compound, symmetry, theory, result
NaPt₃B, #191, r2SCAN, nearest-neighbour Pt–B distance 2.15 Å; closest Na–Na contact distance 2.76 Å
C₁₅H₈FNO₂, #2, r²SCAN+rVV10, nearest-neighbour H–N distance 1.04 Å; nearest-neighbour C–H distance 1.08 Å; nearest-neighbour C–O distance 1.24 Å; nearest-neighbour C–F distance 1.35 Å; closest C–C contact distance 1.37 Å; nearest-neighbour C–N distance 1.37 Å
RbK₂GeSe₃, #12, HSE06, theoretical minimum direct energy gap 2.92 eV; theoretical band gap including spin-orbit coupling 2.84 eV
YPd₃Si, #99, r2SCAN, maximum ρλ over the transport axes 13.6 ×10⁻¹⁶ Ω m²